First-principles data

compound  space group  system  theory  remark  result
CoSi2  No. 225  decohesion at a (111) layer of titanium atoms substituting for cobalt, CaF2-type structure, Ti areal density 2.05 nm⁻² or 1 per 4 in-plane primitive cells, neutral supercell, cut between layers spaced 1.53 Å, Si outermost on both faces  r2SCAN  not checked against measurements  W_sep(with Ti) − W_sep(pure) per Ti atom for rigid cleavage -0.68 eV; ideal cleavage strength (rigid separation) 29.6 GPa; change in peak cohesive stress (σ_max − σ_max,pure)/σ_max,pure -3.8 %
Si(100)-(2×1) with every dimer capped by one OH and one H, the OH groups aligned on one side of the row  -  C atom (in C6H19AlN3; bonded to 3 H and N; C-N 1.48 Å; one of 2 alike) of reacted Al(NMe2)3 (turned into C6H19AlN3 (with H from the slab, on O)), surface coverage 0.85 nm⁻²  r2SCAN ΔSCF on r2SCAN+rVV10 geometries  its lab check passed, but had no case like this; the surface is metastable, as it has a lower form; other products may be lower  C 1s binding energy (referenced to the vacuum level of the adsorbate-free surface, calibrated to one measured line) 291.16 eV
reaction 3/4 Co(s) + N2O(g) → 1/4 Co3O4(s) + N2(g)  -  -  rev-vdW-DF2  not checked against measurements  reaction energy (electronic) -2.32 eV; Gibbs free energy change at 200 °C for gaseous reactants and products each at 1 bar -2.25 eV; Gibbs free energy change at 300 °C for gaseous reactants and products each at 1 bar -2.23 eV; Gibbs free energy change at 400 °C for gaseous reactants and products each at 1 bar -2.21 eV
bare β-Mo2N(001)  -  ordered monolayer of the thiol C18H38S (R-SH → RS* + ½ H2, R = octadecyl), 3.69 molecules per nm², 2 per cell  rev-vdW-DF2  this kind of calculation missed its lab check; r2SCAN+rVV10's magnetism here may be an artefact; such tilts were far too large  average angle between the molecular tails and the surface normal 52 °